Computed values

| Compound | Space group | Functional | Result |
|---|---|---|---|
| CsNa2BSeS2 | Pmmn | r²SCAN+rVV10 | effective mass of electrons along the crystallographic a axis 0.88 m₀; electron m* (∥ c) 2.9 m₀; electron mass parallel to the b-axis 6.0 m₀ |
| ScH2Br3 | P6_3/mmc | r²SCAN+rVV10 | me* (∥ ab) 2.7 m₀; electron m* (∥ c) 0.54 m₀ |
| Ag3SbF12 | P-1 | DFT (r2SCAN) | electron m* (∥ c) 0.25 m₀; me* at 6° from the (010) plane normal 6.6 m₀; electron effective mass m* along a direction tilted 8° from the reciprocal axis a* 20 m₀ |
| BaZrO3 | Imma | DFT (r2SCAN) | effective mass of electrons along the crystallographic a axis 0.55 m₀; electron m* (∥ c) 0.55 m₀; electron mass parallel to the b-axis 0.58 m₀ |
| Rb2Ag2ZrSeS3 | P1 | r²SCAN+rVV10 | electron effective mass me* at 4° to [01−1] 0.38 m₀; electron effective mass me* at 13° to [011] 0.41 m₀; electron effective mass m* along a direction tilted 9° from the reciprocal axis a* 0.51 m₀ |
| K2OsI2Cl4 | C2/m | r²SCAN+rVV10 | electron mass 20° off the ab-plane normal 0.81 m₀; electron mass parallel to the b-axis 3.2 m₀ |
| RbTlBiBr6 | P312 | r²SCAN+rVV10 | me* (∥ ab) 3.7 m₀; electron m* (∥ c) 4.9 m₀ |
| Rb2LiMnBr5 | Cmc2_1 | r²SCAN+U+rVV10 | effective mass of electrons along the crystallographic a axis 0.46 m₀; electron mass parallel to the b-axis 0.90 m₀; electron m* (∥ c) 1.2 m₀ |
| KLuMo2O8 | Pbcn | DFT (r2SCAN) | electron m* (∥ c) 3.7 m₀; effective mass of electrons along the crystallographic a axis 3.8 m₀; electron mass parallel to the b-axis 22 m₀ |
| Rb2Fe4O7 | P-31m | r²SCAN+U | me* (∥ ab) 4.7 m₀ |
| BaPuO3 | Pnma | DFT (r2SCAN) | electron m* (∥ c) 4.0 m₀; effective mass of electrons along the crystallographic a axis 4.4 m₀; electron mass parallel to the b-axis 6.2 m₀ |
| C4H2F2N2O3 | P2_12_12_1 | r²SCAN+rVV10 | effective mass of electrons along the crystallographic a axis 5.8 m₀; electron mass parallel to the b-axis 16 m₀; electron m* (∥ c) 33 m₀ |
| Rb3IrF7 | Cm | DFT (r2SCAN) | electron mass parallel to the b-axis 37 m₀ |
| AcRhPuO6 | P312 | DFT (r2SCAN) | me* (∥ ab) 11 m₀ |
| Cs3Ag(PO4)2 | C2/m | DFT (r2SCAN) | electron mass parallel to the b-axis 1.2 m₀; electron mass 3° off the c-axis 13 m₀ |
| Nd6WO12 | R-3 | DFT (r2SCAN) | me* (∥ ab) 15 m₀; electron m* (∥ c) 5.7 m₀ |
| Li3YNp2Se6 | C2/m | DFT (r2SCAN) | effective mass of electrons along the crystallographic a axis 0.32 m₀; electron mass parallel to the b-axis 0.32 m₀; effective electron mass along c* 0.58 m₀ |
| InGa2I3 | I4/mmm | r²SCAN+rVV10 | me* (∥ ab) 0.32 m₀; electron m* (∥ c) 0.33 m₀ |
| CoMn5(PO4)6 | P1 | r²SCAN+U | conduction-band effective mass along the [1−10] axis 1.6 m₀; electron effective mass me* at 2° to [110] 2.2 m₀ |
| CaLa2H8 | Immm | DFT (r2SCAN) | electron m* (∥ c) 0.65 m₀; effective mass of electrons along the crystallographic a axis 0.83 m₀; electron mass parallel to the b-axis 1.4 m₀ |
| CoGaTeO6 | P4_2nm | r²SCAN+U | me* (∥ ab) 0.72 m₀; electron m* (∥ c) 3.4 m₀ |
| Ba2UNpO6 | P-1 | r²SCAN+U | electron effective mass me* at 3° to [1−10] 1.6 m₀; electron effective mass me* at 8° to [110] 1.7 m₀; electron mass 9° off the ab-plane normal 2.1 m₀ |
| Rb2N2Te | C2/c | r²SCAN+rVV10 | electron mass parallel to the b-axis 1.6 m₀; electron effective mass m* along a direction tilted 17° from the reciprocal axis a* 1.6 m₀; electron mass 17° off the c-axis 1.8 m₀ |
| La3Al2RhO9 | P-3m1 | DFT (r2SCAN) | me* (∥ ab) 1.1 m₀; electron m* (∥ c) 1.9 m₀ |
| TaV2O6 | Amm2 | r²SCAN+U | electron m* (∥ c) 2.9 m₀; electron mass parallel to the b-axis 9.4 m₀; effective mass of electrons along the crystallographic a axis 10 m₀ |
| LiMnOsO6 | C2 | DFT (r2SCAN) | electron effective mass m* along a direction tilted 9° from the reciprocal axis a* 2.6 m₀; electron mass 9° off the c-axis 6.4 m₀; electron mass parallel to the b-axis 8.0 m₀ |
| LiZnInF6 | P42nm | DFT (r2SCAN) | me* (∥ ab) 0.57 m₀; electron m* (∥ c) 0.54 m₀ |
| AgAlSeS | I2_12_12_1 | DFT (r2SCAN) | electron m* (∥ c) 0.21 m₀; electron mass parallel to the b-axis 0.22 m₀; effective mass of electrons along the crystallographic a axis 0.23 m₀ |
| FeTiV4O12 | C2 | r²SCAN+U | effective mass of electrons along the crystallographic a axis 2.8 m₀; electron mass parallel to the b-axis 4.5 m₀; effective electron mass along c* 25 m₀ |
| PSe | C2/m | r²SCAN+rVV10 | electron mass parallel to the b-axis 0.15 m₀; electron effective mass m* along a direction tilted 13° from the reciprocal axis a* 0.42 m₀; electron mass 13° off the c-axis 1.4 m₀ |
| BiCrO4 | Cmmm | r²SCAN+U | effective mass of electrons along the crystallographic a axis 0.43 m₀; electron mass parallel to the b-axis 0.58 m₀; electron m* (∥ c) 0.75 m₀ |
| C7H3BaNO4 | C2/c | r²SCAN+rVV10 | electron mass 19° off the c-axis 3.5 m₀; electron mass parallel to the b-axis 9.1 m₀; electron effective mass m* along a direction tilted 19° from the reciprocal axis a* 9.7 m₀ |